Calculated properties

1. YIr3B4 (space group P63/m, No. 176): DFT-r2SCAN density of states at the Fermi energy 0.11 per eV per atom
2. Y5Rh2 (space group C2/c, No. 15): DFT-r2SCAN density of states at the Fermi energy 1.09 per eV per atom